DFT results

Within r2SCAN+rVV10, Sr₇Sb₃N₂ (I4/mmm) is found to have a mean Bader charge (Sr) of 1.38 e, a mean Bader charge (Sb) of -1.97 e and a mean Bader charge (N) of -1.87 e. Ca2HfZrAs4 (P2/m) was studied in r2SCAN, where its mean Bader charge (Ca) equals 1.41 e, its mean Bader charge (Hf) equals 1.89 e, its mean Bader charge (Zr) equals 1.84 e and its mean Bader charge (As) equals -1.64 e. Within r2SCAN+rVV10, Sr4OI6 (P63mc) is found to have a mean Bader charge (Sr) of 1.56 e, a mean Bader charge (O) of -1.51 e and a mean Bader charge (I) of -0.79 e. V₃Mo₆Cr₂ (C2/m) was studied in r2SCAN, where its mean Bader charge (V) equals 0.62 e, its mean Bader charge (Mo) equals -0.32 e and its mean Bader charge (Cr) equals 0.04 e. Hf₂GaTe (Cmcm) was studied in r2SCAN+rVV10, where its mean Bader charge (Hf) equals 1.17 e, its mean Bader charge (Ga) equals -1.20 e and its mean Bader charge (Te) equals -1.14 e. Sr(BF₄)₃ (P6₃/m) was studied in r2SCAN, where its mean Bader charge (Sr) equals 1.80 e, its mean Bader charge (B) equals 2.52 e and its mean Bader charge (F) equals -0.78 e. Within r2SCAN, Na₂BSO₄F₃ (P1̄) is found to have a mean Bader charge (Na) of 0.91 e, a mean Bader charge (B) of 2.50 e, a mean Bader charge (S) of 4.08 e, a mean Bader charge (O) of -1.46 e and a mean Bader charge (F) of -0.86 e. Within r2SCAN+U+rVV10, Ag3MoBr2Cl6 (C2/m) is found to have a mean Bader charge (Ag) of 0.71 e, a mean Bader charge (Mo) of 1.81 e, a mean Bader charge (Br) of -0.31 e and a mean Bader charge (Cl) of -0.55 e. Within r2SCAN, Mg₇Pd (R3̄m) is found to have a mean Bader charge (Mg) of 0.59 e and a mean Bader charge (Pd) of -4.14 e. CsLiZrBr₆ (P3̄1c) was studied in r2SCAN+rVV10, where its mean Bader charge (Cs) equals 0.88 e, its mean Bader charge (Li) equals 0.91 e, its mean Bader charge (Zr) equals 2.30 e and its mean Bader charge (Br) equals -0.68 e. LaMgTl (P6̄2m) was studied in r2SCAN, where its mean Bader charge (La) equals 1.33 e, its mean Bader charge (Mg) equals 1.22 e and its mean Bader charge (Tl) equals -2.55 e. Within r2SCAN, GdCu5 (F-43m) is found to have a mean Bader charge (Gd) of 1.47 e and a mean Bader charge (Cu) of -0.29 e. Within r2SCAN, TaRuAs (P-6m2) is found to have a mean Bader charge (Ta) of 1.24 e, a mean Bader charge (Ru) of -0.69 e and a mean Bader charge (As) of -0.54 e. Within r2SCAN+rVV10, C₁₅H₁₃FN₂O (P2₁) is found to have a mean Bader charge (C) of 0.19 e, a mean Bader charge (H) of 0.13 e, a mean Bader charge (O) of -1.26 e, a mean Bader charge (N) of -1.31 e and a mean Bader charge (F) of -0.69 e. Within r2SCAN, LaPtPO (P4/nmm) is found to have a mean Bader charge (La) of 2.02 e, a mean Bader charge (Pt) of -0.45 e, a mean Bader charge (P) of -0.21 e and a mean Bader charge (O) of -1.36 e. Ag₃OsBr₆Cl₂ (C2/m) was studied in r2SCAN+rVV10, where its mean Bader charge (Ag) equals 0.62 e, its mean Bader charge (Os) equals 1.17 e, its mean Bader charge (Br) equals -0.33 e and its mean Bader charge (Cl) equals -0.53 e. Within r2SCAN, Nb6Mo2Ga (P-3m1) is found to have a mean Bader charge (Nb) of 0.36 e, a mean Bader charge (Mo) of -0.75 e and a mean Bader charge (Ga) of -0.67 e. Within r2SCAN, BiScS₂ (R3̄m) is found to have a mean Bader charge (Bi) of 0.52 e, a mean Bader charge (Sc) of 1.87 e and a mean Bader charge (S) of -1.19 e. Within r2SCAN, InGa₂Sn₄ (Cmmm) is found to have a mean Bader charge (In) of 0.20 e, a mean Bader charge (Ga) of -0.07 e and a mean Bader charge (Sn) of -0.02 e. Within r2SCAN, ZrPt₇Ge₂ (I4/mmm) is found to have a mean Bader charge (Zr) of 1.99 e, a mean Bader charge (Pt) of -0.52 e and a mean Bader charge (Ge) of 0.81 e. Sr2NdSbO6 (P21/c) was studied in r2SCAN, where its mean Bader charge (Sr) equals 1.62 e, its mean Bader charge (Nd) equals 2.18 e, its mean Bader charge (Sb) equals 3.04 e and its mean Bader charge (O) equals -1.41 e. Within r2SCAN, Zr₂PdSb₃ (P4̄m2) is found to have a mean Bader charge (Zr) of 1.52 e, a mean Bader charge (Pd) of -0.67 e and a mean Bader charge (Sb) of -0.79 e. YPd₄ZnAl₂ (R3̄m) was studied in r2SCAN, where its mean Bader charge (Y) equals 1.81 e, its mean Bader charge (Pd) equals -1.40 e, its mean Bader charge (Zn) equals 0.47 e and its mean Bader charge (Al) equals 1.67 e. HoFe2B2 (I4/mmm) was studied in r2SCAN, where its mean Bader charge (Ho) equals 1.64 e, its mean Bader charge (Fe) equals 0.14 e and its mean Bader charge (B) equals -0.96 e.